Calculated properties

The (310) surface of ZnZr8N4 [I4/m] was studied in r2SCAN, where its surface energy per unit area equals 1.75 J/m^2. Within r2SCAN+rVV10, a (100)-oriented BaPdGa₆ surface [P4/mmm, no. 123] is found to have a surface energy per unit area of 1.04 J/m^2. a (21̄1̄3)-oriented W₃Te₄ surface [R3̄, no. 148] was studied in r2SCAN+rVV10, where its surface energy per unit area equals 0.57 J/m^2. a (401̄)-oriented CoGaAl₂O₆ surface [Cm, no. 8] (ISPIN = 1) was studied in r2SCAN, where its surface energy per unit area equals 1.37 J/m^2.